According to DFT (r2SCAN), monoclinic nickel ruthenium silicide (NiRuSi₂) [No. 4] has a states at the Fermi level per eV per atom of its element (Ni 3d) of 0.14, a states at the Fermi level per eV per atom of its element (Ru 4d) of 0.14 and a states at the Fermi level per eV per atom of its element (Si 3p) of 0.051. According to r²SCAN+rVV10, rhombohedral Ba-Pd-Cu compound Ba₂PdCu [No. 160] has a states at the Fermi level per eV per atom of its element (Ba 5d) of 1.12, a states at the Fermi level per eV per atom of its element (Pd 4d) of 0.22 and a states at the Fermi level per eV per atom of its element (Cu 3d) of 0.11. According to DFT (r2SCAN), tetragonal Hf-Ti-Ru compound Hf₂TiRu₃ [No. 123] has a states at the Fermi level per eV per atom of its element (Hf 5d) of 0.16, a states at the Fermi level per eV per atom of its element (Ti 3d) of 0.29 and a states at the Fermi level per eV per atom of its element (Ru 4d) of 0.12. At the r²SCAN+rVV10 level, Y4SbTeSe2 [P2/m] shows a states at the Fermi level per eV per atom of its element (Y 4d) of 0.67, a states at the Fermi level per eV per atom of its element (Sb 5s) of 0.005, a states at the Fermi level per eV per atom of its element (Sb 5p) of 0.11, a states at the Fermi level per eV per atom of its element (Te 5s) of 0.004, a states at the Fermi level per eV per atom of its element (Te 5p) of 0.082 and a states at the Fermi level per eV per atom of its element (Se 4p) of 0.050. According to DFT (r2SCAN), triclinic Bi₂₅O₃₅(AsO₄) [No. 1] has a states at the Fermi level per eV per atom of its element (Bi 6s) of 0.018, a states at the Fermi level per eV per atom of its element (Bi 6p) of 0.29, a states at the Fermi level per eV per atom of its element (As 4s) of 0.001, a states at the Fermi level per eV per atom of its element (As 4p) of 0.004 and a states at the Fermi level per eV per atom of its element (O 2p) of 0.043. According to DFT (r2SCAN), tetragonal Mg-Ag-In compound Mg₄Ag₁₅In [No. 123] has a states at the Fermi level per eV per atom of its element (Ag 4d) of 0.041, a states at the Fermi level per eV per atom of its element (In 5s) of 0.10 and a states at the Fermi level per eV per atom of its element (In 5p) of 0.54. According to DFT (r2SCAN), monoclinic hafnium titanium carbide (Hf₂Ti₂C₃) [No. 12] has a states at the Fermi level per eV per atom of its element (Hf 5d) of 0.39, a states at the Fermi level per eV per atom of its element (Ti 3d) of 0.65 and a states at the Fermi level per eV per atom of its element (C 2p) of 0.071. At the DFT (r2SCAN) level, La4IrSn3 [Pmm2] shows a states at the Fermi level per eV per atom of its element (La 5d) of 0.94, a states at the Fermi level per eV per atom of its element (La 4f) of 0.084, a states at the Fermi level per eV per atom of its element (Ir 5d) of 0.35, a states at the Fermi level per eV per atom of its element (Sn 5s) of 0.018 and a states at the Fermi level per eV per atom of its element (Sn 5p) of 0.44. At the DFT (r2SCAN) level, antiperovskite Ca₃GeN shows a states at the Fermi level per eV per atom of its element (Ca 3d) of 0.31, a states at the Fermi level per eV per atom of its element (Ge 4s) of 0.007, a states at the Fermi level per eV per atom of its element (Ge 4p) of 1.65 and a states at the Fermi level per eV per atom of its element (N 2p) of 0.26. At the DFT (r2SCAN) level, monoclinic Pt-Ag-Au compound Pt₂Ag₄Au₃ [No. 12] shows a states at the Fermi level per eV per atom of its element (Pt 5d) of 0.51, a states at the Fermi level per eV per atom of its element (Ag 4d) of 0.056 and a states at the Fermi level per eV per atom of its element (Au 5d) of 0.10. According to DFT (r2SCAN), tetragonal Ti-Mo-Fe compound Ti₂MoFe [No. 123] has a states at the Fermi level per eV per atom of its element (Ti 3d) of 0.75, a states at the Fermi level per eV per atom of its element (Mo 4d) of 1.00 and a states at the Fermi level per eV per atom of its element (Fe 3d) of 1.12. According to DFT (r2SCAN), tetragonal calcium lanthanum palladium phosphide (CaLaPd₅P₂) [No. 123] has a states at the Fermi level per eV per atom of its element (Ca 3d) of 0.061, a states at the Fermi level per eV per atom of its element (La 5d) of 0.21, a states at the Fermi level per eV per atom of its element (La 4f) of 0.029, a states at the Fermi level per eV per atom of its element (Pd 4d) of 0.13 and a states at the Fermi level per eV per atom of its element (P 3p) of 0.18. At the DFT (r2SCAN) level, RhPdZnGa [F-43m] shows a states at the Fermi level per eV per atom of its element (Rh 4d) of 0.70, a states at the Fermi level per eV per atom of its element (Pd 4d) of 0.35, a states at the Fermi level per eV per atom of its element (Zn 3d) of 0.008, a states at the Fermi level per eV per atom of its element (Ga 4s) of 0.037 and a states at the Fermi level per eV per atom of its element (Ga 4p) of 0.45. At the DFT (r2SCAN) level, Pd2TiAl [P4/mmm] shows a states at the Fermi level per eV per atom of its element (Pd 4d) of 0.25, a states at the Fermi level per eV per atom of its element (Ti 3d) of 0.97 and a states at the Fermi level per eV per atom of its element (Al 3p) of 0.26. According to DFT (r2SCAN), orthorhombic Co-Ni-Pt compound Co₃Ni₄Pt₄ [No. 71] has a states at the Fermi level per eV per atom of its element (Co 3d) of 1.01, a states at the Fermi level per eV per atom of its element (Ni 3d) of 1.14 and a states at the Fermi level per eV per atom of its element (Pt 5d) of 0.38. According to DFT (r2SCAN), CoPt6Cu [P4/mmm] has a states at the Fermi level per eV per atom of its element (Co 3d) of 0.48, a states at the Fermi level per eV per atom of its element (Pt 5d) of 0.78 and a states at the Fermi level per eV per atom of its element (Cu 3d) of 0.19. According to DFT (r2SCAN), orthorhombic Ga-Sn compound GaSn₃ [No. 63] has a states at the Fermi level per eV per atom of its element (Ga 4s) of 0.079, a states at the Fermi level per eV per atom of its element (Ga 4p) of 0.25, a states at the Fermi level per eV per atom of its element (Sn 5s) of 0.073 and a states at the Fermi level per eV per atom of its element (Sn 5p) of 0.35. According to DFT (r2SCAN), tetragonal Hf-Zr-Pd-Au compound HfZrPdAu [No. 99] has a states at the Fermi level per eV per atom of its element (Hf 5d) of 0.63, a states at the Fermi level per eV per atom of its element (Zr 4d) of 0.65, a states at the Fermi level per eV per atom of its element (Pd 4d) of 0.10 and a states at the Fermi level per eV per atom of its element (Au 5d) of 0.041. According to DFT (r2SCAN), cubic La-Pd compound LaPd₇ [No. 225] has a states at the Fermi level per eV per atom of its element (La 5d) of 0.12, a states at the Fermi level per eV per atom of its element (La 4f) of 0.014 and a states at the Fermi level per eV per atom of its element (Pd 4d) of 0.93. According to DFT (r2SCAN), tetragonal Ba-Al-Sn compound BaAlSn₃ [No. 107] has a states at the Fermi level per eV per atom of its element (Ba 5d) of 0.26, a states at the Fermi level per eV per atom of its element (Al 3p) of 0.16, a states at the Fermi level per eV per atom of its element (Sn 5s) of 0.061 and a states at the Fermi level per eV per atom of its element (Sn 5p) of 0.33. According to DFT (r2SCAN), tetragonal Ca-La-Pd-Ga compound CaLa₂Pd₄Ga₃ [No. 115] has a states at the Fermi level per eV per atom of its element (Ca 3d) of 0.43, a states at the Fermi level per eV per atom of its element (La 5d) of 0.90, a states at the Fermi level per eV per atom of its element (La 4f) of 0.097, a states at the Fermi level per eV per atom of its element (Pd 4d) of 0.26, a states at the Fermi level per eV per atom of its element (Ga 4s) of 0.052 and a states at the Fermi level per eV per atom of its element (Ga 4p) of 0.72. At the DFT (r2SCAN) level, La3CoAl [C2/m] shows a states at the Fermi level per eV per atom of its element (La 5d) of 0.70, a states at the Fermi level per eV per atom of its element (La 4f) of 0.083, a states at the Fermi level per eV per atom of its element (Co 3d) of 0.40 and a states at the Fermi level per eV per atom of its element (Al 3p) of 0.42. According to DFT (r2SCAN), monoclinic iron nickel phosphide (Fe₃Ni₃P₂) [No. 5] has a states at the Fermi level per eV per atom of its element (Fe 3d) of 0.54, a states at the Fermi level per eV per atom of its element (Ni 3d) of 0.38 and a states at the Fermi level per eV per atom of its element (P 3p) of 0.17. At the DFT (r2SCAN) level, orthorhombic yttrium rhodium arsenide (Y₂RhAs) [No. 38] shows a states at the Fermi level per eV per atom of its element (Y 4d) of 0.092, a states at the Fermi level per eV per atom of its element (Rh 4d) of 0.12, a states at the Fermi level per eV per atom of its element (As 4s) of 0.004 and a states at the Fermi level per eV per atom of its element (As 4p) of 0.069.